Computed values

Zn$_8$Cd$_2$Se$_3$S$_5$Te$_2$ (C2, no. 5); DFT (PBEsol); calculated band gap: 0.47 eV
Si2CGe (C2), (100) surface, 12.0 Å film; DFT (PBEsol); ionization potential: 4.92 eV
ordered RuAl$_{1.5}$Ga$_{0.5}$ (C2, no. 5); HSE03; calculated band gap: 0.43 eV
VTiHf$_2$O$_8$ (Imm2, no. 44); DFT (r2SCAN); mean atomic volume: 11.3 Å3/atom